Task: estimate the HSE06 with r2SCAN's spin-orbit shift result for a bilayer with ZrSeS on top of GaSe.
Answer: computed band gap Eg of GaSe 2.98 eV and computed band gap Eg of ZrSeS 1.38 eV

Task: estimate the r2SCAN+rVV10 result for cubic HfO2(111) with a Pt(111) overlayer (remark: this method failed a lab check: work of separation).
Answer: ideal work of separation 1.25 J m-2

Q: What does r2SCAN+rVV10 give for SiGe(110) with a ZrH2(112) overlayer (remark: this method failed a lab check: work of separation)?
A: The ideal work of separation is 2.15 J m-2.

Task: estimate the r2SCAN+rVV10 result for P4/mmm TaRu(101) on Fd-3m LiZn(100).
Answer: ideal work of separation 2.58 J m-2, shortest nearest-neighbor distance across the interface 2.50 Å and ΔΦ (TaRu relative to LiZn) 1.31 eV

Q: What does r2SCAN+rVV10 give for I4/mcm W2B(001) on Cmcm ScGe2(010)?
A: The ideal work of separation is 4.88 J m-2, the shortest nearest-neighbor distance across the interface is 2.60 Å and the ΔΦ (W2B relative to ScGe2) is 0.143 eV.

Q: What does r2SCAN+rVV10 give for Fm-3m TbAs(100) on Fm-3m Cu(110), fit 4?
A: The ideal work of separation is 1.81 J m-2, the shortest nearest-neighbor distance across the interface is 2.31 Å and the ΔΦ (TbAs relative to Cu) is -0.599 eV.

Task: estimate the r2SCAN+rVV10 with HSE06 band edges result for the Mg(0001)/ZnGeP2(101) interface (remark: this method failed a lab check: a barrier's change between two metals on one substrate).
Answer: electron barrier height 1.02 eV and hole barrier height 0.852 eV

Q: What does r2SCAN+rVV10 with HSE06 band edges give for F-43m CuCl(110) on Cmcm Ta3N5(001)?
A: The valence-band offset (CuCl minus Ta3N5) is 1.05 eV and the conduction-band offset (CuCl minus Ta3N5) is 1.17 eV.